Computed values

formula & space group & theory & bulk modulus B [GPa] \\
\hline
Ga$_6$Mn$_2$Hf$_3$ & Pmmn, orthorhombic & DFT-r2SCAN & 111 \\